Computed values

monoclinic NaCrCl4 in C2/c was studied in r2SCAN+U+rVV10, where its net spin moment equals 0.50 μB/atom.

Within r2SCAN+rVV10, monoclinic CsRbSnSe3 in C2/m is found to have a m_e* of 1.20 m_e.

tetragonal AgCd2AlTe4 in I-42m was studied in r2SCAN+rVV10, where its size of the Al NMR quadrupolar coupling C_Q equals 0.256 MHz, its frequency of the uppermost Al NQR line equals 0.077 MHz, its EFG tensor eigenvalue V_zz for Te equals 13.4 ×10²¹ V/m² and its quadrupole asymmetry parameter for tellurium equals 0.90.

Within DFT-r2SCAN, orthorhombic Sc2Cu2Si3 in Cmcm is found to have a density of states at the Fermi energy of 0.26 per eV per atom.

Within DFT-r2SCAN, rhombohedral Na3Cu3As2 in R-3m is found to have a size of the As NMR quadrupolar coupling C_Q of 5.09 MHz and a frequency of the uppermost As NQR line of 2.54 MHz.

orthorhombic KPbPS4 in Pnma was studied in r2SCAN+rVV10, where its ⟨V_Bader⟩(K) equals 22.1 Å^3, its ⟨V_Bader⟩(Pb) equals 23.4 Å^3, its ⟨V_Bader⟩(P) equals 9.8 Å^3 and its ⟨V_Bader⟩(S) equals 30.6 Å^3.

tetragonal Tl2AmP4O12 in I-4 was studied in DFT-r2SCAN, where its effective mass of conduction electrons within the a–b plane equals 3.0 m_e and its m_e* along c equals 0.80 m_e.

Within DFT-r2SCAN, tetragonal LaRh2GaAs in P4/nmm is found to have a plasma energy ħω_p of 3.89 eV, a Fermi-surface rms average of v_F of 3.72 ×10⁵ m/s, a ρλ of 13.3 ×10⁻¹⁶ Ω m², a minimum unscreened plasma frequency of 3.51 eV, a plasma frequency along the direction where it is highest of 4.06 eV and a product of resistivity and electron mean free path along the most favourable axis of 12.0 ×10⁻¹⁶ Ω m².

tetragonal YBi2O4I in P4/mmm was studied in DFT-HSE06, where its calculated bandgap energy equals 2.17 eV.

BiCdFeO4 in Cmcm was studied in r2SCAN+U, where its m_e* along c equals 0.97 m_e, its electron m* (∥ b) equals 2.4 m_e and its m_e*[100] equals 5.9 m_e.

tetragonal IrPtZn5 in P4/mmm was studied in DFT-r2SCAN, where its unscreened free-carrier plasma energy ħω_p equals 6.83 eV, its smallest principal value of unscreened ħω_p equals 5.91 eV, its energy of the lowest plasmon mode equals 13.93 eV, its plasmonic quality factor −ε_1/ε_2 at 633 nm equals 0.46, its solar absorptance α_s (opaque) equals 30 % and its VLT (10 nm film) equals 27 %.

monoclinic Ba3Mg2Zn4 in C2/m was studied in DFT-r2SCAN, where its unscreened free-carrier plasma energy ħω_p equals 3.03 eV, its smallest principal value of unscreened ħω_p equals 1.72 eV, its energy of the lowest plasmon mode equals 9.11 eV, its plasmonic quality factor −ε_1/ε_2 at 633 nm equals 0.78, its solar absorptance α_s (opaque) equals 37 % and its VLT (10 nm film) equals 45 %.

BaCaAuZn in Amm2 was studied in DFT-r2SCAN, where its ΔH_f equals -0.49 eV per atom.

triclinic BaCu2(PO4)2 in P-1 was studied in r2SCAN+U, where its number of electrons in occupied 5p states per Ba atom equals 6.0, its VBM-referenced center of mass of the occupied Ba 5p partial DOS equals -10.31 eV, its number of electrons in occupied 3d states per Cu atom equals 9.2, its VBM-referenced center of mass of the occupied Cu 3d partial DOS equals -3.38 eV, its number of electrons in occupied 3p states per P atom equals 1.1 and its VBM-referenced center of mass of the occupied P 3p partial DOS equals -5.08 eV.

tetragonal Y2TiRh4Ge3 in P-4m2 was studied in DFT-r2SCAN, where its plasma energy ħω_p equals 2.92 eV, its Fermi-surface rms average of v_F equals 3.39 ×10⁵ m/s, its ρλ equals 20.6 ×10⁻¹⁶ Ω m², its minimum unscreened plasma frequency equals 2.04 eV, its plasma frequency along the direction where it is highest equals 3.27 eV and its product of resistivity and electron mean free path along the most favourable axis equals 16.5 ×10⁻¹⁶ Ω m².

Within DFT-r2SCAN, tetragonal MoCr2PtN in P4/mmm is found to have a reflectance (λ = 450 nm) of 56 %, a reflectance (λ = 550 nm) of 52 %, a reflectance (λ = 633 nm) of 56 % and a reflectance (λ = 650 nm) of 57 %.